- TaN [P6̄2m, no. 189], ε-phase structure, in tension along [0001], other stresses relaxed: PBEsol (remark: past the first instability in r2SCAN) true tensile stress at 35% strain 78.5 GPa, true tensile stress at 37.5% strain 78.0 GPa, true tensile stress at 40% strain 76.9 GPa